Ga3AlO6 (Cm), +0.75% uniaxial strain along [001]; GFN1-xTB (tight binding); volume 11 Å³/atom
Hf3WSi8 (Amm2, no. 38); GGA-PBEsol; formation energy -0.5 eV/atom
YIn3O6 (R3, no. 146), constrained to the BiIn3O6 lattice; GGA-PBE; electron effective mass 0.24 m_e
Fe2PdMn (P3m1, no. 156), (0001) in-plane biaxial strain of +2%, no out-of-plane cell relaxation; SevenNet-l3i5 (machine-learned potential) (remark: not the ground state); energy relative to the unstrained cell 8.533 meV/atom; mean in-plane stress, positive in tension -0.015 GPa
PdRuSi2 (P21/m, no. 11); PET-OMat-S (machine-learned potential); lowest optical phonon at the zone centre (negative if imaginary) 106.4 cm⁻¹
Si8CGe7 (C2, no. 5); PET-MAD-S 1.6 (machine-learned potential); lowest optical phonon at the zone centre (negative if imaginary) 101.5 cm⁻¹
LiNiGaCl6 (P-31c, no. 163); GGA-PBEsol (remark: not the ground state; doubtful); electron effective mass 1.82 m_e
Sn2GeSi3N8 (Pm); GGA-PBE; calculated smallest direct gap 2.161 eV